Crystal; System; Theory; Remark; net number of Ir atoms deposited per unit area per cycle at 100 °C [atoms/nm²]
two-step iridium thermal ALD on an Ir(111) substrate with an IrF6–AlH3(N(CH3)3) pulse sequence; doses: 10 Pa for 2 s then 100 Pa for 10 s, with 5 s purges; a mean-field microkinetic model on rev-vdW-DF2 (worse than guessing on published processes); "this model missed its lab check; no growth of Ir, with solid AlF3 favoured; that may be false, as this functional puts deposition too far uphill"; 0.00